1. step in which adsorbed CH$_3$C(C)CHC and adsorbed O react to give adsorbed CH$_2$C(C)CHC and adsorbed OH on Ru(0001): rev-vdW-DF2 breaking C-H bond distance at the TS 1.54 angstrom, transition-state H–O distance for the bond being formed 1.13 angstrom, abs(ν$_{imag}$) at the TS, rigid slab 826 cm^-1, q$_{ads}$(TS), net Bader charge -1.58 e, ZPE correction to E$_a$,fwd -0.13 eV
2. the reaction Ir(CH2CHCH2)2* + O* → Ir(CH2CHCH2)(CH2CHCH)* + OH* on Ir(111): rev-vdW-DF2 (remark: the barrier may be far too high, as the path may not begin at the reactant's lowest pose) breaking C-H bond distance at the TS 1.32 angstrom, transition-state H–O distance for the bond being formed 1.29 angstrom, abs(ν$_{imag}$) at the TS, rigid slab 1313 cm^-1, q$_{ads}$(TS), net Bader charge -0.41 e, ZPE correction to E$_a$,fwd -0.12 eV
3. reaction MoH2Cp2* → MoH2(cyclo[CCHCHCHCH])(Cp)* + H* on Mo(110) precovered with 6.8 O per nm², surface cell area 1.75 nm²: rev-vdW-DF2 breaking C-H bond distance at the TS 1.56 angstrom, abs(ν$_{imag}$) at the TS, rigid slab 1091 cm^-1, q$_{ads}$(TS), net Bader charge -1.34 e
4. the reaction cyclo[CH2CH2CH2CH2CH2CH2]* → cyclo[CH2CH2CH2CH2CH2CH]* + H* on Rh(211): rev-vdW-DF2 breaking C-H bond distance at the TS 1.60 angstrom, abs(ν$_{imag}$) at the TS, rigid slab 542 cm^-1, q$_{ads}$(TS), net Bader charge 0.00 e, ZPE correction to E$_a$,fwd -0.12 eV